Ni(110)/single-layer SnS was studied in r2SCAN+rVV10 with HSE06 band edges (remark: the sheet didn't stay whole; this method failed a lab check: a barrier's change between two contacts, against spectra), where its Schottky barrier to the conduction band equals 0.67 eV and its Schottky barrier to the valence band equals 1.468 eV.

a film of cubic AlAs(100) on defect chalcopyrite ZnIn2Te4(100) was studied in r2SCAN+rVV10, where its work of separation equals 1.40 J m⁻², its shortest interfacial contact distance equals 2.40 Å and its interfacial dipole energy equals 0.65 eV.